Simulation summary

crystal, symmetry, method, calculated onset above band gap [eV], onset of direct absorption at 10 per μm [eV], direct absorption at 589 nm [per μm], efficiency of an ideal solar cell 0.5 μm thick by direct absorption [%]
orthorhombic Rb7K5O6, Amm2, r²SCAN+rVV10 shifted to the HSE06 gap, 0.27, 2.90, 1.5, 17.8